Calculated properties

According to PBEsol, SnHf2SiO8 [Immm] has an aggregate shear-wave velocity VS of 3.577 km s⁻¹ and a Debye temperature derived from elastic moduli of 531.9 K.